Simulation summary

HSE06 hybrid DFT gives the point defect Zn_Mg in MgO (Fm-3m) (charge +1, spin 1/2, about D2h symmetry) a net spin on all the Mg atoms of -0.02 electrons, a net spin on all the O atoms of 0.91 electrons and a net spin on all the Zn atoms of 0.11 electrons.